When Rh on Zn's site in wurtzite ZnO (space group P63mc) (charge 0, spin 3/2, about C3v symmetry, nucleus: O with 3 Zn at 1.96 Å and 1 Rh at 2.12 Å, 2.12 Å from the atom with the most spin, mean of 3 alike) is calculated with DD-PBE0 on HSE06 geometries, the isotropic ¹⁷O hyperfine coupling a is -20.1 MHz, the axial ¹⁷O hyperfine coupling b (A∥ = a + 2b) is -4.63 MHz, the quadrupole coupling eQVzz/h of ¹⁷O is -0.36 MHz and the net spin on the atom (in its Voronoi cell) is 0.146 electrons.
We ran r2SCAN on HSE06 geometries on Li on Ga's site next to Ti on Ga's site in beta-Ga2O3 (space group C2/m) (charge +1, spin 1, on the Ga site with 4 O at a mean 1.84 Å and the Ga site with 6 O at a mean 2.00 Å, about C1 symmetry, nucleus: O with 2 Ga at 1.89 to 2.01 Å and 1 Li at 1.95 Å, 3.06 Å from the atom with the most spin) (remark: in a test radical the isotropic part was over 25% off the all-electron value) and found that its isotropic ¹⁷O hyperfine coupling a is -51.3 MHz and its axial ¹⁷O hyperfine coupling b (A∥ = a + 2b) is -56.4 MHz.
When the (In_Hf–Nb_Hf) defect complex in monoclinic HfO2 (space group P21/c) (charge -1, spin 1/2, about C1 symmetry, nucleus: O with 3 Hf at 2.15 to 2.26 Å and 1 Nb at 2.16 Å, 2.16 Å from the atom with the most spin) is calculated with HSE, the isotropic ¹⁷O hyperfine coupling a is 1.44 MHz, the axial ¹⁷O hyperfine coupling b (A∥ = a + 2b) is -4.04 MHz, the quadrupole coupling eQVzz/h of ¹⁷O is -1.08 MHz, the field-gradient asymmetry η is 0.17, the net spin on the atom (in its Voronoi cell) is 0.036 electrons and the net p spin on the atom (in its PAW sphere) is 0.009 electrons.
We ran HSE on Pt on Al's site in alpha-Al2O3 (space group R-3c) (charge +2, spin 1/2, about C1 symmetry, nucleus: O with 4 Al at 1.85 to 2.00 Å, 3.49 Å from the atom with the most spin) and found that its isotropic ¹⁷O hyperfine coupling a is -3.28 MHz, its axial ¹⁷O hyperfine coupling b (A∥ = a + 2b) is -5.44 MHz, its quadrupole coupling eQVzz/h of ¹⁷O is 1.95 MHz, its field-gradient asymmetry η is 0.61, its net spin on the atom (in its Voronoi cell) is 0.029 electrons and its net s spin on the atom (in its PAW sphere) is 0.001 electrons.
We ran DD-PBE0 on HSE06 geometries on the (B_Mg–Sc_Mg) defect complex in MgO (charge +1, spin 1/2, about Cs symmetry, nucleus: O with 5 Mg at 1.97 to 2.05 Å, 2.77 Å from the atom with the most spin) and found that its isotropic ¹⁷O hyperfine coupling a is -39.6 MHz, its axial ¹⁷O hyperfine coupling b (A∥ = a + 2b) is -4.68 MHz, its quadrupole coupling eQVzz/h of ¹⁷O is 1.61 MHz and its net spin on the atom (in its Voronoi cell) is 0.041 electrons.
We ran DD-PBE0 on HSE06 geometries on a Cr_Sn center in cassiterite (SnO2) (charge +1, spin 1/2, about D2h symmetry, nucleus: O with 3 Sn at 2.04 to 2.09 Å, 3.79 Å from the atom with the most spin, mean of 4 alike) (remark: the ground state is unsure) and found that its isotropic ¹⁷O hyperfine coupling a is -3.28 MHz, its axial ¹⁷O hyperfine coupling b (A∥ = a + 2b) is -0.79 MHz, its quadrupole coupling eQVzz/h of ¹⁷O is 6.69 MHz and its net spin on the atom (in its Voronoi cell) is 0.002 electrons.
We ran HSE on the (Sn_Si–Cu_i) defect complex in α-quartz SiO2 (space group P3221) (charge +2, spin 1/2, about C1 symmetry, nucleus: O with 1 Si at 1.67 Å, 1 Cu at 1.87 Å and 1 Sn at 2.00 Å, 1.87 Å from the atom with the most spin) and found that its isotropic ¹⁷O hyperfine coupling a is -32.9 MHz, its axial ¹⁷O hyperfine coupling b (A∥ = a + 2b) is -11.5 MHz, its quadrupole coupling eQVzz/h of ¹⁷O is 5.52 MHz, its field-gradient asymmetry η is 0.41, its net spin on the atom (in its Voronoi cell) is 0.061 electrons and its net s spin on the atom (in its PAW sphere) is 0.004 electrons.
We ran DD-PBE0 on HSE06 geometries on the (Ga_Zr–Ga_Zr) defect complex in monoclinic ZrO2 (space group P21/c) (charge -1, spin 1/2, about C1 symmetry, nucleus: O with 1 Ga at 1.91 Å and 2 Zr at 2.17 to 2.22 Å, 2.5 Å from the atom with the most spin) (remark: this charge is never the stable one) and found that its isotropic ¹⁷O hyperfine coupling a is -25.1 MHz, its axial ¹⁷O hyperfine coupling b (A∥ = a + 2b) is -21.7 MHz, its quadrupole coupling eQVzz/h of ¹⁷O is -3.93 MHz and its net spin on the atom (in its Voronoi cell) is 0.126 electrons.
When Ni on La's site in hexagonal La2O3 (space group P-3m1) (charge -1, spin 1, about C3v symmetry, nucleus: O with 5 La at 2.41 to 2.81 Å, 3.56 Å from the atom with the most spin, mean of 3 alike) is calculated with DD-PBE0 on HSE06 geometries, the isotropic ¹⁷O hyperfine coupling a is -0.43 MHz, the axial ¹⁷O hyperfine coupling b (A∥ = a + 2b) is -0.46 MHz, the quadrupole coupling eQVzz/h of ¹⁷O is 1.39 MHz and the net spin on the atom (in its Voronoi cell) is 0.003 electrons.
When the (O_P–Vac_In) defect complex in InP (charge -1, spin 1/2, about Cs symmetry, nucleus: O with 3 In at 2.18 Å, part of the defect, 4.82 Å from the atom with the most spin) is calculated with HSE, the isotropic ¹⁷O hyperfine coupling a is 0.22 MHz, the axial ¹⁷O hyperfine coupling b (A∥ = a + 2b) is -0.13 MHz, the quadrupole coupling eQVzz/h of ¹⁷O is 7.27 MHz, the field-gradient asymmetry η is 0.03 and the net spin on the atom (in its Voronoi cell) is 0.001 electrons.
We ran HSE on the (Al_Y–N_O) defect complex in cubic Y2O3 (charge +2, spin 1/2, on the Y site with 6 O at a mean 2.28 Å, about C1 symmetry, nucleus: O with 4 Y at 2.24 to 2.34 Å, 3.07 Å from the atom with the most spin) and found that its isotropic ¹⁷O hyperfine coupling a is -2.63 MHz, its axial ¹⁷O hyperfine coupling b (A∥ = a + 2b) is -1.73 MHz, its quadrupole coupling eQVzz/h of ¹⁷O is 0.72 MHz, its field-gradient asymmetry η is 0.70, its net spin on the atom (in its Voronoi cell) is 0.009 electrons and its net p spin on the atom (in its PAW sphere) is 0.007 electrons.
When F on O's site next to a vacancy of O in rutile GeO2 (space group P42/mnm) (charge 0, spin 1/2, about C2v symmetry, nucleus: O with 3 Ge at 1.87 to 1.92 Å, 3.48 Å from the atom with the most spin, mean of 4 alike) is calculated with r2SCAN on HSE06 geometries (remark: in a test radical the isotropic part was over 25% off the all-electron value), the isotropic ¹⁷O hyperfine coupling a is -3.07 MHz and the axial ¹⁷O hyperfine coupling b (A∥ = a + 2b) is -0.22 MHz.
We ran HSE on a Co_Hf center in HfZrO4 (space group Pc) (polar orthorhombic phase, Hf and Zr in alternate (001) planes, charge -3, spin 1, about C1 symmetry, nucleus: O with 2 Zr at 2.09 to 2.14 Å and 1 Hf at 2.16 Å, 2.42 Å from the atom with the most spin) and found that its isotropic ¹⁷O hyperfine coupling a is -8.55 MHz, its axial ¹⁷O hyperfine coupling b (A∥ = a + 2b) is -1.36 MHz, its quadrupole coupling eQVzz/h of ¹⁷O is -1.13 MHz, its field-gradient asymmetry η is 0.69, its net spin on the atom (in its Voronoi cell) is 0.011 electrons and its net s spin on the atom (in its PAW sphere) is 0.002 electrons.
We ran PBEsol on HSE06 geometries on the (Vac_O–Vac_Si) defect complex in zircon-type ZrSiO4 (charge -3, spin 1/2, about Cs symmetry, nucleus: O with 1 Si at 1.63 Å and 2 Zr at 2.16 to 2.23 Å, 2.23 Å from the atom with the most spin) and found that its isotropic ¹⁷O hyperfine coupling a is -6.09 MHz, its axial ¹⁷O hyperfine coupling b (A∥ = a + 2b) is -0.36 MHz, its quadrupole coupling eQVzz/h of ¹⁷O is -2.60 MHz and its net spin on the atom (in its Voronoi cell) is 0.007 electrons.
We ran DD-PBE0 on HSE06 geometries on Ru on Ti's site in rutile TiO2 (space group P42/mnm) (charge +1, spin 3/2, about D2h symmetry, nucleus: O with 3 Ti at 1.95 to 1.96 Å, 4.09 Å from the atom with the most spin, mean of 8 alike) and found that its isotropic ¹⁷O hyperfine coupling a is -0.15 MHz, its axial ¹⁷O hyperfine coupling b (A∥ = a + 2b) is -0.27 MHz, its quadrupole coupling eQVzz/h of ¹⁷O is 1.42 MHz and its net spin on the atom (in its Voronoi cell) is 0.003 electrons.
When Hf on In's site next to interstitial O in bixbyite In2O3 (space group Ia-3) (charge 0, spin 1/2, on the In site with 6 O at a mean 2.19 Å, about C1 symmetry, nucleus: O with 3 In at 2.11 to 2.23 Å and 1 Hf at 2.16 Å, 2.49 Å from the atom with the most spin) is calculated with r2SCAN on HSE06 geometries (remark: this charge is never the stable one; in a test radical the isotropic part was over 25% off the all-electron value), the isotropic ¹⁷O hyperfine coupling a is -8.14 MHz and the axial ¹⁷O hyperfine coupling b (A∥ = a + 2b) is -5.00 MHz.